AlAs₄Mn₃Mo in Cm, #8 | r²SCAN+rVV10 | formation enthalpy: -0.31 eV per atom
Ag₃Ba₃V₄ in C2/m, #12 | r2SCAN | formation enthalpy: 0.06 eV per atom
KFe3 in R-3m | r2SCAN | formation enthalpy: 0.80 eV per atom
FrMgNdPo₃ in Cmcm, #63 | r²SCAN+rVV10 | formation enthalpy: -1.21 eV per atom
MgSc3GeN5 in Pm | r2SCAN | formation enthalpy: -1.52 eV per atom
Hg₂Mn₃O₈ in C2/m, #12 | r²SCAN+U | formation enthalpy: -1.42 eV per atom
ordered Cd₀.₂Zn₀.₈O in Cmc2₁, #36 | r2SCAN | formation enthalpy: -1.54 eV per atom
FeMoF6 in P2/c | r²SCAN+U | formation enthalpy: -2.71 eV per atom
Cr₂IrSe₅ in Pnma, #62 | r²SCAN+rVV10 | formation enthalpy: -0.66 eV per atom
AgTe₂Y in R3̄m, #166, NSP calculation | r²SCAN+rVV10 | formation enthalpy: -1.02 eV per atom
CoNiO₄Y in P1̄, #2 | r²SCAN+U | formation enthalpy: -2.14 eV per atom
CoO₃Rb₂ in Cmce, #64 | HSE06 | formation enthalpy: -1.31 eV per atom
BaLaO₆V₂ in P4/mmm, #123 | r2SCAN | formation enthalpy: -3.15 eV per atom
Pd₂RuSnTe₆ in P2₁/c, #14 | r²SCAN+rVV10 | formation enthalpy: -0.31 eV per atom
N₅Nb₂ScZn in P2/m, #10 | r²SCAN+rVV10 | formation enthalpy: -1.19 eV per atom
Cu₂Hg₂O₅ in P1, #1 | r²SCAN+rVV10 | formation enthalpy: -0.55 eV per atom